With r2SCAN, we obtain for Ba in Pt at 750 K a solute segregation energy at the strongest trapping site of -4.29 eV and a change in crystal volume due to one solute atom of 15.9 Å3. Calculations on Sb in Pt at 400 K with r2SCAN yield a solute segregation energy at the strongest trapping site of -0.933 eV and a change in crystal volume due to one solute atom of 4.46 Å3.